B1 lithium chloride, (001) face, 7.6-Å-thick slab by DFT-PBEsol -> surface formation energy 0.2 J/m2